First-principles data

- Zn5BeSe4Br4 (Cmm2): DFT-r2SCAN electron effective mass 0.29 mₑ
- Ag3Sn2Ge3P6 (I-43m): r2SCAN+rVV10 E_form -0.07 eV/atom